{"formula": "TaNbIr6", "sg": "Fm-3m", "xc": "r²SCAN, with faces that a learned potential relaxed and DFT didn't", "formation energy of a 5 nm nanoparticle from MLIP-relaxed slabs (no DFT relaxation) [eV atom⁻¹]": -0.298}